Calculated properties

Formula  System  Method  Remark  Binding energy (positive if bound) relative to interstitial F 3.4 Å into the monoclinic HfO2 (Fermi level at the VBM of monoclinic HfO2) [eV]  Binding energy (positive if bound) relative to interstitial F 3.4 Å into the monoclinic HfO2 (Fermi level at mid-gap of monoclinic HfO2) [eV]
an O vacancy with added F near the interface of monoclinic HfO2(001) on amorphous SiO2  0.8 Å into the monoclinic HfO2 from interface 2  r2SCAN meta-GGA  one site in one model; a lower state of another sort isn't counted; not checked against measurements  4.04  4.04